Within r2SCAN+rVV10, Ba2IrSi (barium iridium silicide) [R3m] is found to have an ε_2^inter(0.5 eV) of 39, an ε_2^inter(0.75 eV) of 24, an ε_2^inter(1 eV) of 25, an ε_2^inter(1.25 eV) of 20, an ε_2^inter(1.5 eV) of 12 and an ε_2^inter(2 eV) of 11.
Within r2SCAN+U, PuPoO4 [I4_1/amd] is found to have a spontaneous magnetization of 0.58 T.
RbYHg2F8 (rubidium yttrium mercury fluoride) [C2/m] was studied in r2SCAN, where its heat of formation equals -2.8 eV per atom.
Within r2SCAN + spin-orbit coupling, MnFeSb (manganese iron antimonide) [Pnma] is found to have an anisotropy constant K of 0.81 MJ/m³, a magneto-crystalline anisotropy energy E_MCA of 0.14 meV per magnetic atom, a μ₀H_a of 2.3 T, a magnetic hardness parameter of 1.15, a theoretical limit of the magnetic energy product (BH)_max of 153 kJ/m³ and a μ₀M_spin of 0.88 T.
the Ca-Ga-Bi compound CaGa2Bi [P4/mmm] was studied in r2SCAN, where its occupation n_6p per Bi atom equals 3.5 and its E_F-referenced center of mass of the occupied Bi 6p partial DOS equals -2.78 eV.
the Ti-Ni-Rh-Ga compound Ti3NiRh2Ga3 [P-62m] was studied in r2SCAN, where its bulk elastic modulus equals 174 GPa.
Within r2SCAN+rVV10, C16H24CoKO10 [R3] is found to have an EFG tensor eigenvalue V_zz for K of 2.54 ×10²¹ V/m², a potassium electric field gradient (EFG) asymmetry parameter of 0.00, a K quadrupolar coupling constant C_Q (absolute value) of 3.70 MHz, a highest ν_NQR(K) of 1.85 MHz, an EFG tensor eigenvalue V_zz for Co of 0.65 ×10²¹ V/m² and a cobalt electric field gradient (EFG) asymmetry parameter of 0.00.
the La-Fe-Ni compound LaFe2Ni3 [P6/mmm] was studied in r2SCAN, where its EFG tensor eigenvalue V_zz for Ni equals -2.22 ×10²¹ V/m², its nickel electric field gradient (EFG) asymmetry parameter equals 0.84, its Ni quadrupolar coupling constant C_Q (absolute value) equals 8.69 MHz and its highest ν_NQR(Ni) equals 4.83 MHz.
Within r2SCAN, KBiO3 [Pn-3] is found to have an occupation n_3p per K atom of 6.0, a band center ε_3p − E_VBM of occupied K states of -11.45 eV, an occupation n_6s per Bi atom of 1.0, a band center ε_6s − E_VBM of occupied Bi states of -8.37 eV, an occupation n_6p per Bi atom of 1.1 and a band center ε_6p − E_VBM of occupied Bi states of -3.44 eV.
the Ag-Zn-Al compound Ag5Zn2Al [Pbam] was studied in r2SCAN, where its mean Ag Bader volume equals 18.3 Å³, its mean Zn Bader volume equals 13.6 Å³ and its mean Al Bader volume equals 10.6 Å³.
the Ca-Sc-In compound CaSc2In9 [P4/mmm] was studied in r2SCAN, where its ρλ product along the least favorable axis equals 13.1 ×10⁻¹⁶ Ω m².
the V-Ni-Ag compound V2Ni9Ag [P4/mmm] was studied in r2SCAN, where its spectral reflectance R(λ) at 450 nm equals 70 %, its spectral reflectance R(λ) at 550 nm equals 72 %, its spectral reflectance R(λ) at 633 nm equals 70 % and its spectral reflectance R(λ) at 650 nm equals 70 %.
K2TlPaS4 [P2/m] was studied in r2SCAN+rVV10, where its occupation n_3p per K atom equals 6.0, its band center ε_3p − E_VBM of occupied K states equals -13.70 eV, its occupation n_6s per Tl atom equals 1.9, its band center ε_6s − E_VBM of occupied Tl states equals -3.79 eV, its occupation n_6p per Tl atom equals 1.0 and its occupation n_6d per Pa atom equals 2.7.
Ti2NbSi2 [P4/mbm] was studied in r2SCAN (remark: metallic, and in good metals electrons carry most of the heat), where its electronic heat conductivity λ_e at 300 K by the Wiedemann–Franz–Lorenz law equals 38 W m-1 K-1, its bulk-to-shear modulus ratio equals 1.52, its longitudinal acoustic velocity equals 7.69 km/s, its shear wave velocity equals 4.55 km/s, its Debye-averaged speed of sound equals 5.04 km/s, its T_Debye equals 604 K and its minimum lattice thermal conductivity equals 1.5 W m-1 K-1.
the Mg-Au-Al compound Mg3Au2Al7 [R-3m] was studied in r2SCAN, where its hyperbolic window width equals 0.00 eV and its mean imaginary part of the interband dielectric function from 800 to 2500 nm equals 66.
Within HSE06, Sr3OsN3 (strontium osmium nitride) [Cmcm] is found to have a calculated direct band gap of 0.55 eV.
Within r2SCAN, Sc2Pd2Ga [Immm] is found to have an ε_2^inter(3 eV) of 11 and an ε_2^inter(5 eV) of 7.8.
Hf3Rh2Ir [P-3m1] was studied in r2SCAN, where its D(E_F) equals 0.82 per eV per atom.
Within r2SCAN, Hf2NiRuSb2 (hafnium nickel ruthenium antimonide) [I-42d] is found to have a mean atomic volume of 20 Å3/atom.
Within r2SCAN, GaCaSiH [P3m1] is found to have a m*_DOS (electrons) of 0.92 m₀, an effective density of states in the conduction band at 300 K of 2.2e+19 cm^-3, a ΔE to next CB of 1.02 eV, an effective hole mass of 0.42 m₀, a hole DOS mass m_dh of 0.41 m₀ and an effective density of states for holes at T = 300 K of 6.7e+18 cm^-3.
Sc8Ag [I4/mmm] was studied in r2SCAN, where its ρλ product along the least favorable axis equals 47.6 ×10⁻¹⁶ Ω m² and its transport spin polarization equals 19 %.
KNiS2O8 [P-3] was studied in r2SCAN+U, where its CBM effective mass equals 6.80 m₀.
Y3Mg3PdPtCu [P-6] was studied in r2SCAN, where its ε_2^inter(0.5 eV) equals 84, its ε_2^inter(0.75 eV) equals 69, its ε_2^inter(1 eV) equals 36, its ε_2^inter(1.25 eV) equals 24, its ε_2^inter(1.5 eV) equals 15 and its ε_2^inter(2 eV) equals 17.
Within r2SCAN, Ga3ZnON3 [P1] is found to have a mean atomic volume of 12 Å3/atom.